DFT results

compound  system  method  remark  Ir 4f7/2 binding energy (referenced to the Fermi level, calibrated to one measured line) [eV]  ΔE_B(Ir 4f7/2) relative to the substrate line [eV]
Ir(111), with a quarter layer of O in fcc hollows (2×2)  surface Ir atom (bonded to 9 Ir, and to C of the adsorbate; 1.2 Å below the adsorbate-free surface's top heavy atom) beside intact adsorbed HCHO, coverage 0.98 per nm²  PBEsol ΔSCF on r2SCAN+rVV10 geometries  at best metastable, as a reacted form is lower  60.34  -0.47